## Ge-doped monoclinic Hf0.5Zr0.5O2 (P21/c) with 9.38% of cation sites substituted, σ = 0, single SQS configuration, Zr15Hf14Ge3O64
r2SCAN+rVV10 results
ECN(Ge): 5.2
mean bond length around Ge: 1.896 angstrom
ECN(Hf): 6.6
mean bond length around Hf: 2.120 angstrom
ECN(Zr): 6.3
mean bond length around Zr: 2.121 angstrom

## molybdenum (space group Im-3m, no. 229), H atom adsorption on the (110) surface, unreconstructed vicinal (5 4 -1) face with terraces 11.5 Å across, ledges along [1-11] decorated with one H per 8.1 Å, each binding to 2 edge-row Mo and 1 terrace Mo
GGA-PBEsol results
vertical position with respect to the bulk-terminated step edge (positive upward): 1.03 angstrom
signed horizontal distance from the ideal, unrelaxed step edge (downhill positive): -0.85 angstrom
d_min(H-Mo): 1.92 angstrom

## Si–Si oxidation by HO2⁻(aq) in silicon modeled as the Si(SiH3)2(OH)-SiH3 cluster, extra explicit H2O: 6, etchant: 1 mol/L, reaction type: multistep oxidation
ωB97M-V/SMD//B3LYP-D4 results
remark: this method missed its lab check
Δ‡G at 25 °C (greatest increase from the reactants or any preceding local minimum): 33.2 kJ mol⁻¹
log10 of the reaction rate per bond in 1/s from the Eyring equation at 25 °C with 1 M etchant: 7.0
log k_2 (Eyring, per bond, k_2 in M⁻¹ s⁻¹, 25 °C, infinite dilution): 8.9

## gas-phase dissociative electron attachment e⁻ + Sb(iPr)Cl2 → SbCl2 + iPr⁻
B2GP-PLYP-D3(BJ)//ωB97X-D3(BJ) results
remark: not checked against measurements
E_th (thermochemical, 0 K): 2.63 eV

## amorphous In-Zn-O with In:Zn = 1:2, O atom (neighbours Zn at 1.94 Å (which has 4 O), Zn at 1.94 Å (3 O), In at 2.28 Å (5 O), In at 2.35 Å (6 O); 2.55 Å from the defect) at an O vacancy (charge +1; the missing O was bonded to 4 Zn; nearest metals Zn at 1.9 Å, Zn at 1.9 Å, Zn at 2.0 Å, Zn at 2.4 Å and Zn at 3.4 Å)
LAK on r2SCAN geometries results
remark: not checked against measurements; a learned potential made the glass; it may ionize in a larger cell; this form is never the stable one in HSE06
A_iso(¹⁷O): -48.6 MHz
principal value of A(¹⁷O) with the smallest magnitude: -39.5 MHz
¹⁷O hyperfine tensor eigenvalue of second-largest magnitude: -39.8 MHz
largest-magnitude principal component of the oxygen-17 hyperfine interaction: -66.5 MHz

## layer of CH3 adsorbed on the molybdenum/silicon-terminated (110) face of tetragonal-phase MoSi2, slab area 1.25 × 10⁻¹⁴ cm² per cell
optB88-vdW//rev-vdW-DF2 results
remark: not checked against measurements; the surface itself rearranges; at best metastable in rev-vdW-DF2; a forced packing, past saturation
average adsorption energy per adsorbate at a coverage of 12.8 nm⁻² (negative if bound): -1.14 eV

## a-HfO2 slab with 6.7 surface OH per nm², bis(ethylcyclopentadienyl)ruthenium adsorbed on a full inhibitor layer of butanethiol (bound by BuSH + OH* → C4H9S* + H2O; 3.3 per nm²), 1.19 nm² of surface per supercell
r2SCAN+rVV10 results
remark: one patch of a glass that a learned potential made
minimum Ru(molecule)–H(inhibitor) distance: 3.07 angstrom
height of the precursor Ru atom above the topmost heavy atom of the undisturbed layer: 0.5 angstrom
net molecular charge in the adsorbed state (Bader partitioning): 0.01 e

## amorphous Ga-Zn-O with Ga:Zn = 2:1, O atom (neighbours Ga at 1.83 Å (which has 5 O), Zn at 1.83 Å (4 O), Ga at 1.85 Å (4 O); 2.98 Å from the defect) at an O vacancy holding one H (charge +1; as H on metal; the missing O was bonded to 3 Ga; nearest metals Ga at 1.9 Å, Ga at 2.4 Å, Ga at 2.6 Å, Ga at 3.0 Å and Zn at 3.3 Å)
r²SCAN results
remark: not checked against measurements; a learned potential made the glass; includes a lasting rearrangement of the glass; without the cell's charged background, about 0.2 eV higher per unit of positive charge; with the core hole its sign may differ
initial-state ΔBE(O 1s) vs. the O mean in the defect-free film: -0.81 eV
ΔE_B(O 1s, initial state) with respect to the same site in the defect-free cell: -0.41 eV

## Cl adsorbed at 11.9 nm⁻² on Ru(0001) bearing a 0.25 ML (2×2) adlayer of hcp-site O, reaction Cl(g) → Cl(surface), periodic surface cell, 1.01 nm² in area
rev-vdW-DF2//r2SCAN+rVV10 results
remark: r2SCAN+rVV10 missed its lab check; a rebuilt layer, which a real surface needn't reach
average ΔE of reaction over the coverage range from zero to the present coverage: -2.67 eV

## isolated Hf atom on a suspended pristine 1T-SnS2 monolayer, at the relaxed adatom position
r2SCAN+rVV10 results
Bader charge on the Hf atom: 1.89 e
d_min(Hf–S): 2.37 angstrom
d_min(Hf–Sn): 2.77 angstrom

## gaseous In(acac), name: (acetylacetonato)indium
B2GP-PLYP-D3(BJ)//ωB97X-D3(BJ) results
remark: not checked against measurements
vertical ionization potential: 8.50 eV
AIE: 7.86 eV

## low-density amorphous InGaZnO4 (4.75 g/cm³), O atom (bonded to 2 In and 1 Ga at 1.85 to 2.14 Å), defect-free quenched configuration #1
HSE06 on r2SCAN geometries results
remark: such values missed their lab check; a learned potential made the glass
nuclear quadrupole coupling constant C_Q of ¹⁷O: -4.70 MHz

## B-tantalum(V) oxide (space group C2/c, no. 15), Ar(i), under the most favourable growth conditions for the dopant, Δμ_Ar = 0 eV relative to the elemental phase
r2SCAN with HSE06 band edges results
remark: a lower state may be missing; the defect may not keep this charge in a larger cell; not checked against measurements
defect formation energy of the -1 charge state for E_F at the valence band edge: 9.73 eV

## a-SiO2 slab with 4.1 surface OH per nm², reaction [C7H17NO2Si]H* + MoO2Cl2 → [C7H17NO2Si]MoO2Cl* + HCl at a full inhibitor layer of (3-aminopropyl)triethoxysilane (bound by APTES + H* → SiC7H18NO2* + C2H6O; 1.4 per nm²), in-plane cell area 1.45 nm², pressure of the gas 10 Pa
transition-state theory on HSE06-D3(BJ)//r2SCAN+rVV10 results
remark: not checked against measurements; one patch of a glass that a learned potential made; the slab has a lower form; with estimated vibrations
log10 of the first-order rate constant for reaction of the adsorbed species, in s⁻¹, at 400 °C: 4.6

## gaseous Sn(S2CNEt2)2(Me)2, from the crystal with space group C2/c, 6 formula units per primitive cell
rev-vdW-DF2 results
dipole moment μ: 2.63 D
lowest harmonic wavenumber: 16 cm⁻¹
average Sn–S bond length: 2.568 angstrom
average Sn–C bond length: 2.152 angstrom

## C_N in the TiN(001)/m-HfO2(010)/TiN(001) stack with 3.7 excess O per nm², interface 1, first electrode layer from the oxide, 5 titanium neighbours, N = 9.4×10¹³ cm⁻²
GGA-PBEsol results
remark: one site in one model; only its sign was checked against measurements
shift in electron barrier height (positive if the EWF increases): 0.00 eV

## gaseous SbF5, name: antimony pentafluoride
B2GP-PLYP-D3(BJ)//ωB97X-D3(BJ) results
remark: not checked against measurements
vertical ionization potential: 15.36 eV
AIE: 13.85 eV
electron affinity at the fixed neutral geometry: 1.59 eV
adiabatic electron affinity EA_ad: 3.17 eV
negative-ion vertical detachment energy: 4.59 eV

## Mo(NH3)Br adsorbed on Mo/N-terminated β-Mo2N(001)
r2SCAN+rVV10//rev-vdW-DF2 results
remark: the same calculation in rev-vdW-DF2 missed its lab check
formation energy relative to Mo(s), HBr(g), NH3(g) and H2(g): -1.92 eV

## dizirconium silicide (space group I4/mcm, no. 140), substitutional Zr on the Si sublattice paired with a single Si vacancy
GGA-PBEsol results
remark: the same calculation in r2SCAN missed its lab check on diffusion in compounds
effective defect formation energy in the stoichiometric compound at 300 °C: 4.91 eV

## interstitial O in amorphous In-Zn oxide (In:Zn = 1:3), at a site where it rests at charge 0 as a peroxide ion, with O bonded to Zn at 1.94 Å, In at 2.17 Å, and O bonded to Zn at 1.98 Å, In at 2.24 Å, In at 2.63 Å, Fermi level at the conduction band minimum, against ½O2
HSE results
remark: a learned potential made the glass; not checked against measurements, and a related check on crystals missed; one site in one model; includes a lasting rearrangement of the glass
defect formation energy E^f[X^q] for q = -2: -0.28 eV

## gaseous SiH3(CH2tBu), name: (neopentyl)silane
ωB97M-V//ωB97X-D3(BJ) results
C(2p) character of the hole left by vertical ionisation: 64 %
H(1s) character of the hole left by vertical ionisation: 16 %
Si(3p) character of the hole left by vertical ionisation: 16 %
RMS radius of the orbital vacated by vertical ionization: 2.0 angstrom

## GaN in the B4 (wurtzite) structure, fully relaxed cell
r2SCAN+rVV10 results
remark: the same calculation in HSE06 missed its lab check
calculated E_gap: 2.37 eV

## interstitial chlorine in amorphous indium gallium zinc oxide (In:Ga:Zn = 1:1:2), average over sites, Fermi energy at the conduction band bottom, with respect to ½Cl2
r²SCAN results
remark: a learned potential made the glass; not checked against measurements
defect formation energy E^f[X^q] for q = -1: -1.10 eV

## gaseous Si(SiH3)2, name: bis(silyl)silicon
PBE0-D3(BJ)//ωB97X-D3(BJ) results
vertical ionization potential: 8.48 eV
AIE: 7.73 eV

## the gas-phase abstraction RuCl2(CO)3 + H → RuCl(CO)3 + HCl
transition-state theory with Eckart tunneling on r2SCAN-D4//ωB97X-D3(BJ) results
remark: not checked against measurements; in ωB97M-V at 300 °C it's limited by collisions, so only an upper bound; overstated, as the saddle lies below the reactants
log₁₀ of the rate coefficient in cm³ molecule⁻¹ s⁻¹ at 100 °C in the high-pressure limit: -8.7
log₁₀ of the rate coefficient in cm³ molecule⁻¹ s⁻¹ at 200 °C in the high-pressure limit: -8.6
log₁₀ of the rate coefficient in cm³ molecule⁻¹ s⁻¹ at 300 °C in the high-pressure limit: -8.6
log₁₀ of the rate coefficient in cm³ molecule⁻¹ s⁻¹ at 400 °C in the high-pressure limit: -8.5

## a-InGaZnO (In:Ga:Zn = 2:1:1), O atom (of a hydroxyl; neighbours In at 2.13 Å (which has 4 O), In at 2.39 Å (6 O), In at 2.57 Å (6 O); H at 0.968 Å; 0.97 Å from the defect) at interstitial H (charge +1; as a hydroxyl; nearest metals In at 2.6 Å, In at 2.8 Å, In at 2.8 Å, In at 3.0 Å and Ga at 3.1 Å)
HSE06 ΔSCF on r2SCAN geometries results
remark: a learned potential made the glass; without the cell's charged background, about 0.2 eV higher per unit of positive charge
E_B(O 1s) − ⟨E_B(O 1s, defect-free film)⟩: 1.94 eV

## bare Co(0001), surface Co atom (bonded to H and 9 Co, and to S of the adsorbate; 0.1 Å above the adsorbate-free surface's top heavy atom) beside reacted BuSH (split into C4H9S (on Co) and H (on Co)), coverage 1.19 per nm²
PBEsol ΔSCF on r2SCAN+rVV10 geometries results
remark: its lab check passed, but had no case like this; its calibration, in a metal, may not carry over; other products may be lower; about the mean of a spin-split line
Co 2p3/2 binding energy (referenced to the Fermi level, calibrated to one measured line): 778.22 eV

## gas-phase negative ion formation via e⁻ + AlBr3(CO) → AlBr2(CO) + Br⁻
B2GP-PLYP-D3(BJ)//ωB97X-D3(BJ) results
remark: not checked against measurements
E_th (thermochemical, 0 K): 1.07 eV

## niobium subnitride (space group P-31m, no. 162), vacancy-assisted ruthenium migration, occupying the Nb lattice site, associated with a missing Nb atom
optB86b-vdW on r2SCAN geometries results
remark: not checked against measurements; a structure wasn't relaxed in its final electronic state; activation energies built on it missed their lab check
barrier to migration parallel to the (001) plane: 2.99 eV
E_m (3D), upper bound: 3.59 eV
energy of the highest solute–vacancy exchange transition state above the lowest-energy solute–vacancy pair: 2.99 eV

## a-InGaZnO (In:Ga:Zn = 4:2:3), Ga atom (bonded to 5 O at 1.89 to 2.03 Å), defect-free quenched configuration #4
r²SCAN results
remark: such values missed their lab check; a learned potential made the glass
C_Q (e²qQ/h) of ⁷¹Ga: 13.2 MHz
asymmetry parameter η of the electric field gradient tensor: 0.49

## amorphous Al2O3 with 7.2 OH per nm², inhibitor layer of trimethoxy(phenyl)silane (bound by SiPh(OMe)3 + H* → SiC8H11O2* + CH4O), 1.11 nm² cell
HSE06-D3(BJ)//r2SCAN+rVV10 results
remark: r2SCAN+rVV10 missed its lab check on layers' densities and losses; one patch of a glass that a learned potential made; sensitive to the site; the full layer is bonded otherwise than a lone molecule; the slab has a lower form
coverage-dependent reaction energy per added molecule (1.8 to 2.7 molecules per nm²): -0.38 eV
coverage-dependent reaction energy per added molecule (2.7 to 3.6 molecules per nm²): 0.65 eV

## β-trisilicon tetranitride, C(i), charge +3, spin 1/2, about Cs symmetry, nucleus: N with 3 Si at 1.72 to 1.75 Å, 2.61 Å from the atom with the most spin
HSE results
¹⁴N isotropic hyperfine coupling constant: 4.18 MHz
axial part b of the ¹⁴N hyperfine interaction (A∥ = a_iso + 2b): 1.15 MHz
C_Q(¹⁴N): -2.22 MHz
η_Q: 0.23
Voronoi atomic spin population ρ: 0.021 electrons
s-projected spin magnetization within the atom's PAW sphere: 0.002 electrons